Calculations on rhombohedral lithium metaniobate (LiNbO₃) (R3c, No. 161) (LiNbO3-type structure, in biaxial tension in (10-10), equal strains in the plane, free along its normal) with r²SCAN yield an ε⊥ at biaxial strain ε∥ = 6.9% of -3.0 %, an ε⊥ at biaxial strain ε∥ = 8% of -3.2 % and an ε⊥ at biaxial strain ε∥ = 10% of -3.9 %.